* low-density amorphous InGaZnO4 (5.24 g/cm³), Ga atom (neighbours O at 1.81, 1.84, 1.85 and 1.94 Å; nearest metal Zn at 2.93 Å), defect-free, quenched sample 7: HSE06 ΔSCF on r2SCAN geometries (remark: not checked against measurements; a learned potential made the glass) E_B(Ga 2p) − ⟨E_B(Ga 2p, defect-free film)⟩ 0.06 eV
* dissociation of adsorbed CCHCHCHCC into adsorbed CCCHCHCC and H on Mo(321): rev-vdW-DF2 length of the breaking C-H bond in the transition state 1.71 Å, magnitude of the imaginary vibrational wavenumber at the saddle point, slab kept rigid 1075 cm⁻¹, total net Bader charge of the adsorbed species in the TS geometry -2.88 e, ZPE correction to E_a,fwd -0.19 eV
* SiF3CH3(a) → CH3(a) + SiF3(a) on the tungsten (110) surface: rev-vdW-DF2 (remark: not checked against measurements) ΔE_r (each adsorbed species calculated separately) -1.13 eV
* beta-trisilicon tetranitride (space group #176), substitutional P impurity at the Si site, charge +1: GGA-PBEsol d_P–N (4 nearest N) 1.66 Å, k_stretch(P–N) for the 4 nearest N atoms 17.4 eV/Å²
* gas-phase dissociative electron attachment e⁻ + Ge(OMe)2 → Ge(OMe) + OCH3⁻: B2GP-PLYP-D3(BJ)//ωB97X-D3(BJ) (remark: not checked against measurements) thermochemical threshold at 0 K 2.50 eV
* surface dissociation step CH3I* + * → CH3* + I* on Al/Ir-terminated IrAl(110): rev-vdW-DF2 (remark: not checked against measurements) ΔE_r (each adsorbed species calculated separately) -1.13 eV
* gaseous (CF3)2CHOH, name: hexafluoroisopropanol: CCSD(T)//ωB97X-D3(BJ) ionization energy without geometry relaxation 12.39 eV, IP_ad 11.58 eV
* CCHCCO(a) → CCHC(a) + CO(a) on the ruthenium (10-15) surface: harmonic transition-state theory on optB88-vdW//rev-vdW-DF2 (remark: the same calculation in rev-vdW-DF2 missed its lab check on barriers) log₁₀ of the forward rate constant k_f (s⁻¹) at 200 °C 9.9, log₁₀ of the forward rate constant k_f (s⁻¹) at 300 °C 10.6, log₁₀ of the forward rate constant k_f (s⁻¹) at 400 °C 11.1, log10 of the reverse reaction rate per site in s⁻¹ at unit coverages and 300 °C 4.1
* Pt2CdZn (space group #123): r2SCAN + Boltzmann transport (remark: this method missed its lab check) phonon-limited electrical resistivity along a at 373 K 4.91 μΩ cm, ρ_ph along the c axis at 373 K 3.43 μΩ cm, phonon-limited electrical resistivity at 373 K, averaged over directions 4.29 μΩ cm
* an intermediate of the gas-phase ligand exchange RhCl3 + BH3 → RhHCl2 + BH2Cl, singlet, with both the old and the new bonds: ωB97M-V//ωB97X-D3(BJ) (remark: not checked against measurements; a ground state's spin is unsure) 298 K enthalpy referenced to the isolated reactants -126.4 kJ mol⁻¹
* SiOCH, modeled as methylated amorphous SiO2 with 2.8 Si-CH3 and 1.4 OH per nm², reaction C6H15OSi* + H* → C6H16OSi at a full inhibitor layer of butyl(dimethylamino)dimethylsilane (bound by SiMe2(nBu)(NMe2) + H* → SiC6H15* + C2H7N; 0.7 per nm²), 1.45 nm² cell: rev-vdW-DF2//r2SCAN+rVV10 (remark: r2SCAN+rVV10 missed its lab check on layers' densities and losses; from a constrained structure, not a true saddle; one patch of a glass that a learned potential made; the products lie above the transition state; the saddle may be that of another motion; the slab may have a lower form) activation energy 5.33 eV
* an O vacancy near the interface of SiO2 on Si(001) (model 2), 1.4 Å into the amorphous SiO2 from interface 1, total charge +1, reaction: Si-H-Si → Si-Si + H on a nearby anion: HSE (remark: one path at one site in one model; not checked against measurements) activation energy of the forward reaction 2.00 eV, reverse activation energy 1.57 eV, ΔE = E_final − E_initial 0.43 eV
* reactant complex of the gas-phase protolysis Ni(tmeda)Cl2 + N2H4 → Ni(NH2NH)(tmeda)Cl + HCl, triplet; tmeda: tetramethylethylenediamine: r2SCAN-D4//ωB97X-D3(BJ) (ωB97X-V for some structures) (remark: not checked against measurements) 298 K enthalpy referenced to the isolated reactants -87.6 kJ mol⁻¹
* pair of neutral Zn and Rh atoms in vacuum, lowest electronic state found, relative to the separate atoms: scalar-relativistic CCSD(T) (remark: not checked against measurements) two-body interaction energy at 2.2 Å separation -0.861 eV
* wz-AlN with a cation-site B concentration of 8.33%, (0001) film at -3% biaxial strain, one quasi-random Al44B4N48 cell: DFT-LDA (remark: not checked against measurements) ε_⊥^S (static, E ⊥ c) 7.90, ε_∥(0) for E ∥ c at fixed strain 9.45
* HfF4 (bulk) (space group C2/c), etch reaction HfF4(s) + 2 CH3COOH(g) → HfF2(CH3COO)2(g) + 2 HF(g): rev-vdW-DF2//r2SCAN+rVV10 (remark: only r2SCAN+rVV10 has a lab check's verdict) overall reaction energy per atom removed 2.20 eV
* Si(111), with one H on each top Si atom, etch step (*Si)SiHF2 + HF(g) → *SiH + SiHF3(g) (HF breaking the last Si-Si back bond), 1.15 nm² cell: ωB97M-V//r2SCAN+rVV10 (remark: not checked against measurements) initial-state adsorption energy E_ads (negative values indicate binding) -0.27 eV, E_rxn, isolated reactants to isolated products -1.44 eV, reaction energy to the adsorbed products, referenced to the separated reactants, excluding desorption -1.60 eV, ΔE_des of the gaseous product 0.17 eV
* fluorinated bixbyite In2O3(111) with 3.4 F/nm², reaction In* + PMe3(g) → In(PMe3)* at a top In atom (originally bonded to 3 O and 3 F), 1.78 nm² cell: HSE06-D3(BJ)//r2SCAN+rVV10 (remark: not checked against measurements; a state may be metastable) reaction energy for uptake of the ligand -1.43 eV
* a Si vacancy near the interface of pseudomorphic Si0.75Ge0.25 on Si(001), 4.8 Å into the Si0.75Ge0.25 from interface 1, at a site bonded to 4 Si: HSE (remark: one site in one model; one charge is only metastable; the defect moves or rebonds away from this site; includes a wider rearrangement of the stack; this method missed its lab check) +2/0 CTL relative to the Si0.75Ge0.25 VBM -0.20 eV, trap depth below the Si0.75Ge0.25 conduction band edge, +2/0 transition 1.11 eV, thermodynamic transition level ε(+2/0) relative to the Si valence band maximum 0.07 eV, distance of the (+2/0) trap level below E_C of Si 1.06 eV, +1/0 CTL relative to the Si0.75Ge0.25 VBM -0.21 eV, trap depth below the Si0.75Ge0.25 conduction band edge, +1/0 transition 1.13 eV
* the aqueous conversion of [Hf(HO2)2(OH)2(H2O)2] (distorted pentagonal bipyramidal, singlet, ligand bound by 2 O and 1 OH, protonated at O and coordinated O) to [Hf(HO2)(O2)(OH)(H2O)2] (pentagonal bipyramidal, singlet, ligand bound by 3 O and 1 OH, protonated at coordinated O), balanced by liquid water; ligand, in any protonation state: peroxide: r2SCAN-D4/SMD//B3LYP-D4 with no outer waters (remark: not checked against measurements) standard Gibbs energy difference (products − reactants) at 25 °C -12.7 kJ mol⁻¹
* gaseous RhCp(PH3), name: (cyclopentadienyl)(phosphine)rhodium: r2SCAN-D4//ωB97X-D3(BJ) (remark: not checked against measurements) vertical photodetachment energy of the anion 1.19 eV
* amorphous InGaZnO_x (In/Ga/Zn molar ratio 5/1/3), In atom (bonded to 6 O; 3.36 Å from the defect) at interstitial H (charge -1; as H on metal; nearest metals In at 1.8 Å, In at 2.1 Å, Zn at 2.3 Å, In at 3.2 Å and In at 3.3 Å): HSE06 on r2SCAN geometries (remark: such values missed their lab check, which had only other elements; a learned potential made the glass; usually not the lowest form at this charge; includes a lasting rearrangement of the glass) ¹¹⁵In quadrupolar coupling constant C_Q 293 MHz
* interstitial H in amorphous In-Ga-Zn oxide (In:Ga:Zn = 1:3:2), mean over samples: DD-PBE0 + transition-state theory with r2SCAN prefactors (remark: a learned potential made the glass; the activation energy is too high, to judge by measurements) defect diffusivity at 100 °C in charge state +1, as log10(D in cm²/s) -19.1, defect diffusivity at 200 °C in charge state +1, as log10(D in cm²/s) -15.3, defect diffusivity at 300 °C in charge state +1, as log10(D in cm²/s) -12.9, defect diffusivity at 400 °C in charge state +1, as log10(D in cm²/s) -11.2
* fluorinated monoclinic HfO2(-111) surface (18.3 F/nm²), surface Hf atom (bonded to 3 O and 4 F, and to N of the adsorbate; 2.1 Å below the adsorbate-free surface's top heavy atom) beside intact adsorbed pyridine, coverage 0.76 per nm²: HSE06 ΔSCF on r2SCAN+rVV10 geometries (remark: its lab check passed, but had no case like this; the surface is metastable, as it has a lower form; a bond of the surface opens; less sure for a transition metal in a compound) Hf 4f7/2 binding energy shift relative to the substrate peak 0.91 eV